crystal & symmetry & system & method & remark & result \\
\hline
calcium metagermanate perovskite & Pnma & S atom occupying an O lattice site (SO) (4-fold site), sublattice concentration 1/24 & DFT-HSE06 & - & lattice constant a 5.289 Å; lattice constant b 7.670 Å; lattice constant c 5.282 Å; mean distance from the doped site to its 2 nearest neighbours 2.197 Å; change in volume per atom 3.749 % \\
cubic LaYRuCu & F$\bar{4}$3m & (110) slab, film thickness 4.9 Å & DFT-r2SCAN & - & work function 2.68 eV \\
W$_5$Mo$_4$ & - & film with its surfaces parallel to the (100) planes, about 9 Å thick, with cobalt in place of the outermost tungsten & DFT-r2SCAN & - & density of states within about 0.2 eV of the Fermi level 0.919 states/eV per atom \\
tetragonal LiAgSO$_4$ & I$\bar{4}$ & (100) slab, film thickness 12.7 Å & HSEsol & - & calculated smallest direct gap 4.631 eV \\
rhombohedral Mn$_3$Co$_3$Si$_2$ & R3m & (11$\bar{2}$0) slab, film thickness 3.9 Å & HSE03 & doubtful & spin polarisation near the Fermi level 9.86 % \\
rhombohedral Ga$_5$N$_2$P$_2$Sb & R3m & (11$\bar{2}$0) slab, film thickness 5.5 Å & HISS+SOC & - & calculated smallest direct gap 0.903 eV \\
rhombohedral MnFe$_2$Pd$_3$Ni$_3$ & R32 & - & DFT-r2SCAN & - & magnetic moment 1.44 μB per atom \\
tetragonal InAl$_3$P$_2$As$_2$ & P$\bar{4}$m2 & Si atom occupying an Al lattice site (SiAl) (next to 2 As and 2 P), sublattice concentration 1/12 & DFT (LDA) & - & calculated widest gap near the Fermi level 1.085 eV; calculated gap between filled and empty levels 0.000 eV \\
trigonal Sr$_3$NbFe$_2$O$_9$ & P$\bar{3}$m1 & - & DFT-PBEsol & - & density of states within about 0.4 eV of the Fermi level 0.245 states/eV per atom; spin polarisation near the Fermi level -37.89 %; largest spin moment on one atom 2.713 μB \\
hexagonal Zr$_6$CoSn$_2$ & P$\bar{6}$2m & neutral Co-on-Zr antisite (CoZr) (14-fold site), cell size N$_{atoms}$ = 27 & DFT-PBEsol & - & density of states within about 0.4 eV of the Fermi level 1.010 states/eV per atom; spin polarisation near the Fermi level -3.75 %; net spin moment of the cell 1.562 μB; largest spin moment on one atom 1.570 μB \\
BaAu3Ga2 & P6/mmm & neutral H interstitial, 36-atom cell & DFT-PBEsol & - & density of states within about 0.4 eV of the Fermi level 0.402 states/eV per atom \\
orthorhombic Ta$_4$NbW$_3$Ir$_2$ & Amm2 & - & DFT-HSE06 & doubtful: the cell and its end members may not have kept one structure & energy of mixing from Ta2W2Ir and Ta2Nb2Ir in the I4/mmm structure -25.92 meV/atom \\
hexagonal Zr$_3$Ti$_3$GaBi$_2$ & P$\bar{6}$2m & - & DFT-r2SCAN & - & density 8.047 g/cm³; mean distance to the nearest neighbour 2.759 Å; lattice constant a 7.347 Å; lattice constant c 3.995 Å; mean distance from Bi to its 9 nearest neighbours 2.990 Å \\
tetragonal ScHfP$_2$ & I4$_1$/amd & Y atom occupying a Hf lattice site (YHf), sublattice concentration 1/8 & DFT-r2SCAN & - & density of states within about 0.4 eV of the Fermi level 0.292 states/eV per atom \\
tetragonal Sc$_5$CN$_4$ & I4/m & (110) slab, film thickness 10.1 Å & MACE-MPA-0 (machine-learned potential) & - & surface energy 1.80 J/m² \\
NiAu5 & C2/m & - & DFT-HSE06 & doubtful: it includes the strain energy of another functional's geometry & formation energy 0.08 eV per atom \\